Calculated properties

r2SCAN + spin-orbit coupling predicts that holes in AgCuInGaTe4 (I-4) (remark: The undoped crystal's own electrons and holes change the coefficient by 10 μV/K or more up to 10¹⁸ per cm³ at 600 K and up to 10¹⁹ at 900 K, and the second set's often at heavier doping and lower temperature too. Those values, of which some even have their sign reversed, hang on the gap, and on giving electrons and holes the same relaxation time. r2SCAN usually makes a gap too narrow. HSE06 gives these bands a gap of 0.90 eV) has a thermopower S with 1e+18 carriers/cm³ at 900 K of -39 μV K⁻¹, a thermopower S with 1e+19 carriers/cm³ at 900 K of 367 μV K⁻¹, a thermopower S with 1e+20 carriers/cm³ at 900 K of 226 μV K⁻¹ and a thermopower S with 1e+21 carriers/cm³ at 900 K of 94 μV K⁻¹.
r2SCAN + spin-orbit coupling gives holes in Ca2ZrSnO6 (R3) (remark: The holes are so heavy that they may hop rather than move in bands, which the calculation assumes) a thermopower S with 1e+18 carriers/cm³ at 900 K of 923 μV K⁻¹, a thermopower S with 1e+19 carriers/cm³ at 900 K of 725 μV K⁻¹, a thermopower S with 1e+20 carriers/cm³ at 900 K of 527 μV K⁻¹ and a thermopower S with 1e+21 carriers/cm³ at 900 K of 329 μV K⁻¹.
HSE06 + spin-orbit coupling predicts that holes in TaRuSb (F-43m) has a thermopower S with 1e+18 carriers/cm³ at 900 K of 751 μV K⁻¹, a thermopower S with 1e+19 carriers/cm³ at 900 K of 564 μV K⁻¹, a thermopower S with 1e+20 carriers/cm³ at 900 K of 368 μV K⁻¹ and a thermopower S with 1e+21 carriers/cm³ at 900 K of 189 μV K⁻¹.
HSE06 + spin-orbit coupling gives electrons in double perovskite Sr2InTaO6 a thermopower S with 1e+18 carriers/cm³ at 900 K of -704 μV K⁻¹, a thermopower S with 1e+19 carriers/cm³ at 900 K of -506 μV K⁻¹, a thermopower S with 1e+20 carriers/cm³ at 900 K of -312 μV K⁻¹ and a thermopower S with 1e+21 carriers/cm³ at 900 K of -138 μV K⁻¹.
r2SCAN + spin-orbit coupling gives electrons in Mg2TiGeN4 (Pmn2_1) a thermopower S with 1e+18 carriers/cm³ at 900 K of -702 μV K⁻¹, a thermopower S with 1e+19 carriers/cm³ at 900 K of -504 μV K⁻¹, a thermopower S with 1e+20 carriers/cm³ at 900 K of -309 μV K⁻¹ and a thermopower S with 1e+21 carriers/cm³ at 900 K of -142 μV K⁻¹.
r2SCAN + spin-orbit coupling gives holes in ZrS2 (zirconium(IV) sulfide) (P6_3mc) (remark: The undoped crystal's own electrons and holes change the coefficient by 10 μV/K or more up to 10¹⁸ per cm³ at 900 K, and the second set's often at heavier doping and lower temperature too. Those values hang on the gap, and on giving electrons and holes the same relaxation time. r2SCAN usually makes a gap too narrow. HSE06 gives these bands a gap of 1.77 eV) a thermopower S with 1e+18 carriers/cm³ at 900 K of 661 μV K⁻¹, a thermopower S with 1e+19 carriers/cm³ at 900 K of 515 μV K⁻¹, a thermopower S with 1e+20 carriers/cm³ at 900 K of 318 μV K⁻¹ and a thermopower S with 1e+21 carriers/cm³ at 900 K of 142 μV K⁻¹.
HSE06 + spin-orbit coupling gives electrons in beta-hafnium nitride iodide a thermopower S with 1e+18 carriers/cm³ at 900 K of -679 μV K⁻¹, a thermopower S with 1e+19 carriers/cm³ at 900 K of -484 μV K⁻¹, a thermopower S with 1e+20 carriers/cm³ at 900 K of -286 μV K⁻¹ and a thermopower S with 1e+21 carriers/cm³ at 900 K of -94 μV K⁻¹.
r2SCAN + spin-orbit coupling gives holes in HoP5 (holmium pentaphosphide) (P2_1/m) (remark: The undoped crystal's own electrons and holes change the coefficient by 10 μV/K or more up to 10¹⁹ per cm³ at 600 K and up to 10²⁰ at 900 K, and the second set's often at heavier doping and lower temperature too. Those values, of which some even have their sign reversed, hang on the gap, and on giving electrons and holes the same relaxation time. r2SCAN usually makes a gap too narrow. In the DFT code and without spin-orbit coupling, HSE06 gives these bands a gap of 0.67 eV) a thermopower S with 1e+18 carriers/cm³ at 900 K of -100 μV K⁻¹, a thermopower S with 1e+19 carriers/cm³ at 900 K of 0 μV K⁻¹, a thermopower S with 1e+20 carriers/cm³ at 900 K of 240 μV K⁻¹ and a thermopower S with 1e+21 carriers/cm³ at 900 K of 123 μV K⁻¹.
r2SCAN + spin-orbit coupling predicts that electrons in SrNi2S4 (P2_1/m) (remark: The undoped crystal's own electrons and holes change the coefficient by 10 μV/K or more up to 10¹⁸ per cm³ at 600 K and up to 10¹⁹ at 900 K, and the second set's often at heavier doping and lower temperature too. Those values hang on the gap, and on giving electrons and holes the same relaxation time. r2SCAN usually makes a gap too narrow) has a thermopower S with 1e+18 carriers/cm³ at 900 K of -359 μV K⁻¹, a thermopower S with 1e+19 carriers/cm³ at 900 K of -374 μV K⁻¹, a thermopower S with 1e+20 carriers/cm³ at 900 K of -249 μV K⁻¹ and a thermopower S with 1e+21 carriers/cm³ at 900 K of -84 μV K⁻¹.
r2SCAN + spin-orbit coupling gives electrons in Sr3SiO5 (tristrontium silicate) (P4/ncc) a thermopower S with 1e+18 carriers/cm³ at 900 K of -540 μV K⁻¹, a thermopower S with 1e+19 carriers/cm³ at 900 K of -344 μV K⁻¹, a thermopower S with 1e+20 carriers/cm³ at 900 K of -171 μV K⁻¹ and a thermopower S with 1e+21 carriers/cm³ at 900 K of -94 μV K⁻¹.
r2SCAN + spin-orbit coupling gives electrons in K2S5 (potassium pentasulfide) (P2_12_12_1) a thermopower S with 1e+18 carriers/cm³ at 900 K of -720 μV K⁻¹, a thermopower S with 1e+19 carriers/cm³ at 900 K of -522 μV K⁻¹, a thermopower S with 1e+20 carriers/cm³ at 900 K of -324 μV K⁻¹ and a thermopower S with 1e+21 carriers/cm³ at 900 K of -132 μV K⁻¹.
r2SCAN + spin-orbit coupling predicts that electrons in SrCa(CO3)2 (Pmc21) has a thermopower S with 1e+18 carriers/cm³ at 900 K of -701 μV K⁻¹, a thermopower S with 1e+19 carriers/cm³ at 900 K of -503 μV K⁻¹, a thermopower S with 1e+20 carriers/cm³ at 900 K of -309 μV K⁻¹ and a thermopower S with 1e+21 carriers/cm³ at 900 K of -138 μV K⁻¹.
HSE06 + spin-orbit coupling gives electrons in Hg2Ge2As3P (C2) a thermopower S with 1e+18 carriers/cm³ at 900 K of -47 μV K⁻¹ and a thermopower S with 1e+19 carriers/cm³ at 900 K of -82 μV K⁻¹.
r2SCAN + spin-orbit coupling predicts that electrons in CuAl(SO4)2 (C2/m) has a thermopower S with 1e+18 carriers/cm³ at 900 K of -581 μV K⁻¹, a thermopower S with 1e+19 carriers/cm³ at 900 K of -384 μV K⁻¹, a thermopower S with 1e+20 carriers/cm³ at 900 K of -195 μV K⁻¹ and a thermopower S with 1e+21 carriers/cm³ at 900 K of -55 μV K⁻¹.
r2SCAN + spin-orbit coupling predicts that electrons in Y2S3 (yttrium sesquisulfide) (Pnma) (remark: The undoped crystal's own electrons and holes change the coefficient by 10 μV/K or more up to 10¹⁸ per cm³ at 900 K, and the second set's often at heavier doping and lower temperature too. Those values hang on the gap, and on giving electrons and holes the same relaxation time. r2SCAN usually makes a gap too narrow. HSE06 gives these bands a gap of 1.44 eV) has a thermopower S with 1e+18 carriers/cm³ at 900 K of -528 μV K⁻¹, a thermopower S with 1e+19 carriers/cm³ at 900 K of -347 μV K⁻¹ and a thermopower S with 1e+20 carriers/cm³ at 900 K of -164 μV K⁻¹.
r2SCAN + spin-orbit coupling predicts that holes in KPrO2 (R-3m) has a thermopower S with 1e+18 carriers/cm³ at 900 K of 927 μV K⁻¹, a thermopower S with 1e+19 carriers/cm³ at 900 K of 729 μV K⁻¹, a thermopower S with 1e+20 carriers/cm³ at 900 K of 531 μV K⁻¹ and a thermopower S with 1e+21 carriers/cm³ at 900 K of 334 μV K⁻¹.
r2SCAN + spin-orbit coupling predicts that electrons in KAlP4O12 (C2/m) has a thermopower S with 1e+18 carriers/cm³ at 900 K of -560 μV K⁻¹, a thermopower S with 1e+19 carriers/cm³ at 900 K of -363 μV K⁻¹ and a thermopower S with 1e+20 carriers/cm³ at 900 K of -177 μV K⁻¹.
r2SCAN + spin-orbit coupling predicts that electrons in BaYAgTe3 (Cmcm) (remark: The undoped crystal's own electrons and holes change the coefficient by 10 μV/K or more up to 10¹⁸ per cm³ at 900 K, and the second set's often at heavier doping and lower temperature too. Those values hang on the gap, and on giving electrons and holes the same relaxation time. r2SCAN usually makes a gap too narrow. HSE06 gives these bands a gap of 1.09 eV) has a thermopower S with 1e+18 carriers/cm³ at 900 K of -463 μV K⁻¹, a thermopower S with 1e+19 carriers/cm³ at 900 K of -392 μV K⁻¹, a thermopower S with 1e+20 carriers/cm³ at 900 K of -206 μV K⁻¹ and a thermopower S with 1e+21 carriers/cm³ at 900 K of -67 μV K⁻¹.
HSE06 + spin-orbit coupling gives holes in YMgInS4 (Imma) a thermopower S with 1e+18 carriers/cm³ at 900 K of 745 μV K⁻¹, a thermopower S with 1e+19 carriers/cm³ at 900 K of 546 μV K⁻¹, a thermopower S with 1e+20 carriers/cm³ at 900 K of 350 μV K⁻¹ and a thermopower S with 1e+21 carriers/cm³ at 900 K of 165 μV K⁻¹.
HSE06 + spin-orbit coupling predicts that holes in inverse perovskite Sr3GeO (Pnma) has a thermopower S with 1e+18 carriers/cm³ at 900 K of 360 μV K⁻¹, a thermopower S with 1e+19 carriers/cm³ at 900 K of 384 μV K⁻¹, a thermopower S with 1e+20 carriers/cm³ at 900 K of 207 μV K⁻¹ and a thermopower S with 1e+21 carriers/cm³ at 900 K of 71 μV K⁻¹.
HSE06 + spin-orbit coupling predicts that electrons in BaNbO3 (P63/mmc) has a thermopower S with 1e+18 carriers/cm³ at 900 K of -114 μV K⁻¹, a thermopower S with 1e+19 carriers/cm³ at 900 K of -480 μV K⁻¹, a thermopower S with 1e+20 carriers/cm³ at 900 K of -314 μV K⁻¹ and a thermopower S with 1e+21 carriers/cm³ at 900 K of -140 μV K⁻¹.
r2SCAN + spin-orbit coupling gives holes in MgHgSeS (R3m) (remark: The undoped crystal's own electrons and holes change the coefficient by 10 μV/K or more up to 10¹⁸ per cm³ at 900 K, and the second set's often at heavier doping and lower temperature too. Those values hang on the gap, and on giving electrons and holes the same relaxation time. r2SCAN usually makes a gap too narrow. HSE06 gives these bands a gap of 1.12 eV) a thermopower S with 1e+18 carriers/cm³ at 900 K of 191 μV K⁻¹, a thermopower S with 1e+19 carriers/cm³ at 900 K of 461 μV K⁻¹, a thermopower S with 1e+20 carriers/cm³ at 900 K of 280 μV K⁻¹ and a thermopower S with 1e+21 carriers/cm³ at 900 K of 121 μV K⁻¹.
HSE06 + spin-orbit coupling gives electrons in Ba5Hf4S13 (I4/mmm) a thermopower S with 1e+18 carriers/cm³ at 900 K of -532 μV K⁻¹, a thermopower S with 1e+19 carriers/cm³ at 900 K of -335 μV K⁻¹ and a thermopower S with 1e+20 carriers/cm³ at 900 K of -152 μV K⁻¹.
HSE06 + spin-orbit coupling predicts that holes in Ag2CdSiSe3S (Cm) has a thermopower S with 1e+18 carriers/cm³ at 900 K of 710 μV K⁻¹, a thermopower S with 1e+19 carriers/cm³ at 900 K of 512 μV K⁻¹, a thermopower S with 1e+20 carriers/cm³ at 900 K of 318 μV K⁻¹ and a thermopower S with 1e+21 carriers/cm³ at 900 K of 144 μV K⁻¹.